First-principles data

Cu2InAlS4 [I-42m] by GGA-PBEsol → hole mass (harmonic mean over directions) 0.355 m_e, shear modulus (Hill average) 30.69 GPa, Young's modulus (Hill average) 82.08 GPa, elastic constant C11 109.5 GPa, elastic constant C12 74.93 GPa
sodium lanthanum titanate [R3] by SevenNet-l3i5 (machine-learned potential) → volume 11.9 Å³/atom
Al2InGaAsSb3 [Amm2] by LDA → bulk modulus 55 GPa
CsInI2 [R-3m] by GGA-PBEsol → static permittivity 12.2
wurtzite magnesium selenide [P6_3mc] by SOGGA11-X → computed band gap 5.53 eV; vs expt.: MgSe (zinc blende, F-43m): band gap 4.05 eV (300 K)
Ba2Rh2Si5Ge [Amm2] by GGA-PBEsol → energy of formation -0.63 eV/atom
La2Ag2SiSn [P3m1] by PET-OMat-S (machine-learned potential) → volume 25.3 Å³/atom
Mo2WRh5 [Amm2] by rev-vdW-DF2 → density of states within about 0.4 eV of the Fermi level 0.791 states/eV per atom
Zr8AgAuIn2 [C2/m], +1% isotropic strain within the (001) plane by GGA-PBEsol → lowest optical phonon at the zone centre (negative if imaginary) 71.44 cm⁻¹
Al4P2AsSb [I-4] by HSE → volume 23.1 Å³/atom
Tl2PtBr5F [I4mm] by GGA-PBEsol → mean electron mass 0.49 m_e
NiCo2SiGe [P-6m2], at a pressure of 3 GPa by r²SCAN → resistivity times mean free path, ρλ (along c) 14.99 10⁻¹⁶ Ω m²